Compound  Symmetry  System  Functional  Remark  Result
rock-salt NbC  Fm-3m  substitutional Pb on the Nb site (Pb_Nb), on 1 of 16 sublattice sites  SG4  -  density of states within about 0.4 eV of the Fermi level 0.369 states/eV per atom
monoclinic Sr-Ag-Zn compound Sr2AgZn  Pm  -  HSE  -  density of states within about 0.4 eV of the Fermi level 0.615 states/eV per atom
monoclinic MgGaAs (magnesium gallium arsenide)  C2  (001) surface plane, 22.5 Å thin film  HISS+SOC  -  electron affinity 2.94 eV
tetragonal Pd-Ni compound Pd2Ni (001)  I4/mmm  16.3 Å thin film  PBEsol+SOC  -  work function 5.14 eV
tetragonal Ta-Mn-Ir-Rh compound TaMnIrRh  I-4m2  neutral Mn antisite on the Rh site (Mn_Rh), periodic cell with 32 atoms  GGA-PBEsol  -  mean outward shift of the defect site's first shell of neighbours -0.016 Å; largest shift of a host atom 0.041 Å
rhombohedral LiBaSr3B3N6  R-3m  -  GGA-PBEsol  -  theoretical band gap 2.19 eV
monoclinic Ga2AlP3 (gallium aluminum phosphide)  Cm  neutral Al vacancy (V_Al) (site 1 of 2), 36-atom cell, chemical potentials of the pure elements  MS1  doubtful: it includes the strain energy of another functional's geometry  formation energy 5.37 eV
monoclinic GaAl2B3N6  Pm  neutral B antisite on the Al site (B_Al) (site 1 of 2), 24-atom cell, chemical potentials of the pure elements  LDA  doubtful: it includes the strain energy of another functional's geometry  formation energy 0.89 eV
triclinic MgPd4As2 (magnesium palladium arsenide)  P1  neutral As vacancy (V_As) (site 4 of 4), 28-atom cell, chemical potentials of the pure elements  GGA-PBEsol  -  formation energy 1.13 eV
tetragonal Ti-Ag-Al compound Ti4AgAl5  P4/mmm  neutral Al vacancy (V_Al) (site 1 of 3), periodic cell with 40 atoms  HISS  -  density of states within about 0.4 eV of the Fermi level 0.453 states/eV per atom
triclinic Ge4C  P-1  -  HSE  -  density of states within about 0.4 eV of the Fermi level 0.032 states/eV per atom
trirutile Cr2TeO6 (001)  -  18.3 Å thin film  HSE  doubtful: the cell's symmetry or starting geometry may have kept it from a lower structure  theoretical band gap 2.69 eV
orthorhombic LaCeInGe2 (lanthanum cerium indium germanide)  Cmmm  -  LDA  -  magnetic moment 0.10 μB/atom
hexagonal HfNb2WN4 (hafnium niobium tungsten nitride)  P-6m2  neutral W vacancy (V_W), periodic cell with 32 atoms  HSE12s  -  density of states within about 0.4 eV of the Fermi level 0.235 states/eV per atom
tetragonal Ru4Zn2SnGe (ruthenium zinc tin germanide)  P4/mmm  neutral Ge antisite on the Zn site (Ge_Zn) (8-fold site), 32-atom cell, chemical potentials of the pure elements  GGA-PBEsol  -  formation energy -0.89 eV
tetragonal AmOCl (101)  P4/nmm  10.2 Å thin film  GGA-PBEsol  doubtful  density of states within about 0.2 eV of the Fermi level 1.377 states/eV per atom; spin polarisation near the Fermi level 100 %
MgNbCo2  Fm-3m  -  HSE  doubtful: it includes the strain energy of another functional's geometry  formation energy -0.07 eV/atom
tetragonal Zr-Pd-Zn compound ZrPd6Zn  P4/mmm  neutral interstitial O (O_i), 32-atom cell, chemical potentials of the pure elements  GGA-PBEsol  -  formation energy -0.61 eV
monoclinic Mg-Y-Zn compound Mg7YZn5  Cm  neutral Zn antisite on the Mg site (Zn_Mg) (next to 7 Mg, 1 Y and 6 Zn), periodic cell with 26 atoms  HSE  -  density of states within about 0.4 eV of the Fermi level 0.264 states/eV per atom
hcp Ag (10-11)  P63/mmc  4.4 Å thin film  r²SCAN  -  density of states within about 0.2 eV of the Fermi level 0.304 states/eV per atom
Mg2Cd2HgS5  Cm  (010) surface, 8.2 Å film  rSCAN  -  ionization potential 6.45 eV
triclinic Cd4HgS2Se3  P1  neutral Se vacancy (V_Se) (site 2 of 3), 30-atom cell, chemical potentials of the pure elements  LDA  doubtful: it includes the strain energy of another functional's geometry  formation energy 2.58 eV
rhombohedral B4PAs2Sb (11-20)  R3m  5.1 Å thin film  HSE  -  theoretical band gap 0.00 eV
In5AlAs6  P31m  (10-10) surface, 12.7 Å film  N12-SX  -  electron affinity 3.63 eV
triclinic Cd2Zn4STe5  P1  -  HSE  -  theoretical widest gap near the Fermi level 1.786 eV; theoretical gap between filled and empty levels 1.786 eV
triclinic In4Sn3O12 (indium tin oxide)  P1  substitutional Mg on the In site (Mg_In) (site 3 of 4), on 1 of 8 sublattice sites  r2SCAN+D3(BJ)  -  net spin moment of the cell 1 μB; largest spin moment on one atom 0.436 μB
monoclinic AgNCO  P21/m  substitutional Cr on the Ag site (Cr_Ag), on 1 of 8 sublattice sites  HSE  -  theoretical widest gap near the Fermi level 2.301 eV; theoretical gap between filled and empty levels 2.301 eV; net spin moment of the cell 5 μB; largest spin moment on one atom 4.192 μB
cubic Cs2AgTlF6 (cesium silver thallium fluoride)  Fm-3m  substitutional Ga on the Tl site (Ga_Tl), on 1 of 4 sublattice sites  r²SCAN  -  lattice constant a 9.081 Å; mean distance from the doped site to its 6 nearest neighbours 1.922 Å; change in volume per atom -2.415 %
rhombohedral RbNbCl6 (rubidium niobium chloride)  R-3m  (11-20) surface plane, 14.4 Å thin film  OFR2  -  theoretical band gap 2.19 eV
Cu3Si  C2/m  -  r²SCAN  -  lattice constant a 5.084 Å; lattice constant b 5.089 Å; lattice constant c 7.612 Å
hexagonal Au-Sn-Bi compound Au2SnBi (11-20)  P-6m2  8.9 Å thin film  r²SCAN  -  density of states within about 0.2 eV of the Fermi level 0.412 states/eV per atom
tetragonal Ba2Au3Sn4Ge (barium gold tin germanide)  P-4m2  neutral Sn vacancy (V_Sn) (site 1 of 3), 30-atom cell, chemical potentials of the pure elements  r2SCAN+rVV10+SOC  doubtful: it includes the strain energy of another functional's geometry  formation energy 1.24 eV